Computed values

[DD-r2SCANH with spin-orbit coupling] orthorhombic InGeSiAs (I2_12_12_1): calculated band gap = 0.79 eV
[DFT (r2SCAN)] trigonal Cu2MgTe2 (copper magnesium telluride) (P-3m1): formation energy = -0.36 eV per atom
[r2SCAN+rVV10, against HSE06's band edges] Si4TeBr6 (I-4), interstitial H: defect's donor level, below the conduction-band bottom = 1.54 eV, defect's acceptor level, above the valence-band top = 1.31 eV, defect's deepest level, from the nearer band edge = 1.31 eV, formation energy of interstitial H⁺ at the valence-band top = 0.63 eV
[DFT (r2SCAN)] β-plumbic oxide (P4_2/mnm), (110) surface: adsorption energy of whole H2 in r2SCAN = -0.10 eV
[DFT (r2SCAN)] trigonal PbCdTeO6 (P-31c): bulk modulus = 115 GPa
[r2SCAN+U ΔSCF, scaled to measurement] Li4BaCa2Si2N6 (C2/m): estimated energy of Ce³⁺'s lowest 4f-5d absorption = 2.24 eV
[DFT (PBEsol)] LuYSeS (R3m): magnetic moment = 0.00 μB per atom
[DFT (r2SCAN)] hexagonal Sc2CS (P6_3/mmc): shear modulus = 99 GPa, Young's modulus = 238 GPa
[r2SCAN+rVV10, with faces that a learned potential relaxed and DFT didn't] ZnAu2SnTe4 (I-42m), face: (0 0 1): formation energy of a 5 nm particle, from slabs that a learned potential relaxed and DFT didn't = -0.072 eV per atom
[HSE06 with spin-orbit coupling] BiO2 (C2/c): share of Rashba's pattern in the conduction edge's spins in HSE06 = 0.00 %, valley splitting of the valence edge in HSE06 = 0.000 meV, excess of the least direct gap over the band gap with spin-orbit coupling in HSE06 = 0.09 eV
[DFT (r2SCAN)] rhombohedral Bi3O3(AsO4) (R3m): formation energy = -1.32 eV per atom
[DFT (r2SCAN)] monoclinic BiCu16Zn7AlSi7Te32 (Cm), (100) surface (remark: may be polar): surface energy = 0.37 J/m²
[GW (G0W0@r2SCAN)] TlGa11As12 (P3m1), start: r²SCAN: calculated band gap = 0.98 eV
[DFT (r2SCAN)] tetragonal Ba-Pt-Au-Al compound Ba5PtAuAl18 (P4/nmm): surface energy of the lowest termination of the easiest face = 0.53 J/m², work function of the lowest termination of the easiest face = 1.67 eV
[r2SCAN+rVV10] zircon-type hafnium(IV) silicate: density = 6.99 g/cm³, energy above competing phases = -50 meV/atom, cohesive energy = 7.33 eV/atom; vs measured: density 6.97 g/cm³ (hafnon, calculated from X-ray cell, synthetic)
[r2SCAN+rVV10] orthorhombic Rb2SrF4 (rubidium strontium fluoride) (Pbam): magnetic moment = 0.00 μB per atom